Within DFT (r2SCAN), an O atom (of a hydroxyl; neighbours Ga at 2.00 Å (which has 5 O), In at 2.16 Å (5 O); H at 0.974 Å; 0.97 Å from the defect) at interstitial H (charge -1; as a hydroxyl; nearest metals Ga at 2.5 Å, Ga at 2.7 Å, In at 2.7 Å, Ga at 3.3 Å and Zn at 3.3 Å) in low-density amorphous structure of InGaZnO$_{4}$ at 5.24 grams per cubic centimetre (remark: not checked against measurements; a learned potential made the glass; metals trap two of the electrons, and in HSE06 such forms are almost never as stable as charge +1; includes a lasting rearrangement of the glass; without the cell's charged background, about 0.2 eV higher per unit of positive charge; with the core hole its sign may differ) is found to have an initial-state ΔBE(O 1s) vs. the O mean in the defect-free film of -0.24 eV and a change in the atom's initial-state O 1s binding energy on introducing the defect of -0.13 eV.